Computed values

With r2SCAN+rVV10, we obtain for Ta6Nb (space group R-3, No. 148) a calculated density of 15.63 g/cc, an energy relative to competing phases of 5 meV atom⁻¹, an atomisation energy per atom of 8.12 eV per atom and a DOS at the Fermi level of 1.23 per eV per atom.
Calculations on the (111) face of Zn16PbSi16Sb31 (space group C2, No. 5) with r2SCAN meta-GGA yield a γ_surf of 0.66 J m-2.
With HSE06 hybrid DFT, we obtain for orthorhombic La2Ti2O7 (space group Cmc21, No. 36) (remark: without LO-TO splitting) a maximum zone-center phonon frequency (no LO-TO splitting) of 846 cm⁻¹.
Calculations on the (100) face of Pd4S (space group P-421c, No. 114) with r2SCAN meta-GGA yield a γ_surf of 1.24 J m-2.
Calculations on ordered ZnTe0.25Se0.5S0.25 (space group I-42m, No. 121) with HSE06 hybrid DFT yield a calculated E_gap of 2.41 eV.
Calculations on Sr3Sc2O6 (space group I4/mmm, No. 139) with r2SCAN+rVV10 yield a magnetization M of 0.00 μB per atom.
In the lab, ScAlO3 (Pnma) shows a density of 4.28 g/cm³ (perovskite). With PBE0, we obtain for ScAlO3 perovskite (space group Pnma, No. 62) a calculated min. direct gap of 7.54 eV, a calculated density of 4.31 g/cc and an energy relative to competing phases of 25 meV atom⁻¹.
Calculations on LiInGe2O6 (space group C2/c, No. 15) with r2SCAN meta-GGA yield a calculated density of 4.98 g/cc, an energy relative to competing phases of 5 meV atom⁻¹ and an atomisation energy per atom of 4.80 eV per atom.
Calculations on Li8Ta7VO24 (space group P1) with r2SCAN meta-GGA yield a calculated density of 7.19 g/cc, an energy relative to competing phases of 128 meV atom⁻¹ and an atomisation energy per atom of 6.30 eV per atom.
With r2SCAN meta-GGA, we obtain for the (110) face of α-FeB2O4 a γ_surf of 0.87 J m-2.
Experimentally, Nb (Im-3m) has a mean surface energy of 2.1 J/m² (high temperature, near melting point). Calculations on the (321) face of Nb (space group Im-3m, No. 229) with r2SCAN+rVV10 yield a γ_surf of 2.72 J m-2.
Calculations on the (210) face of Sr3GaO (space group Pm-3m, No. 221) with r2SCAN meta-GGA yield a γ_surf of 0.71 J m-2.
Calculations on Na2Ga2GeS6 (space group Fdd2) with r2SCAN meta-GGA yield an electronic contribution to the dielectric constant from r2SCAN of 4.27.
Calculations on neutral V_O in α-Y2TiO5 (O-rich) with HSE06 hybrid DFT yield a formation enthalpy of 5.71 eV.
Calculations on MnGa2 (space group P-1, No. 2) with r2SCAN meta-GGA yield a maximum on-site magnetic moment of 3.47 μB, a net magnetization of 0.00 T, an absolute value of the spin polarization at E_F of 0.00 % and a magnetic energy difference ΔE = E_other − E_FM (lowest-energy other order) of -178 meV per magnetic atom.
Calculations on Sc2OsAl (space group P4/mmm, No. 123) with r2SCAN+rVV10 yield a magnetization M of 0.00 μB per atom.